We ran PBEsol on tetragonal Fe3Co3Mg2C2 in P4mm (ε_[110] = -0.5%, uniaxial) and found that its magnetic moment is 0.51 μ_B/atom.
We ran LDA+U on β-H2NiO2 (+1.5% biaxial strain parallel to (0001), zero out-of-plane strain) and found that its magnetic moment is 0.40 μ_B/atom.
When orthorhombic Na2NiInF7 in Imma is calculated with r²SCAN, the magnetic moment is 0.00 μ_B/atom. As measured, it has a saturation moment per atom of 0.00245 μB (spontaneous moment, extrapolated to 0 K, magnetisation).
When hexagonal CuIn2GeO6 in P-6m2 is calculated with PBE, the magnetic moment is 0.11 μ_B/atom.
When monoclinic TiFeTe4 in P2/m is calculated with PBEsol (remark: not the ground state), the magnetic moment is 0.15 μ_B/atom.
We ran PBEsol on ScBiFe2O6 in R3 (spins alternating (0001) planes) and found that its magnetic moment is 0.00 μ_B/atom.
We ran r²SCAN+rVV10 on rhombohedral FePtNi2 in R-3m and found that its magnetic moment is 1.15 μ_B/atom.
We ran optB88-vdW on trigonal diiron nitride in P-31m and found that its magnetic moment is 0.89 μ_B/atom. In experiments on Fe2N (ζ, Pbcn), the saturation moment per atom is 0.033 μB (0 K).
We ran PBEsol on tetragonal MnCoPt6 in P4/mmm ([001]–[100] shear strain: +4.5%) and found that its magnetic moment is 0.90 μ_B/atom.
We ran optB88-vdW on cubic MoAu7 in Fm-3m (remark: doubtful: the run may have ended in a false, metastable or unconverged electronic or spin state) and found that its magnetic moment is 0.00 μ_B/atom.
When RhNi4 in R-3m is calculated with PBEsol, the magnetic moment is 0.69 μ_B/atom.
When a sheet of VSSe (on the lattice of MoSSe) is calculated with revPBE, the magnetic moment is 0.30 μ_B/atom.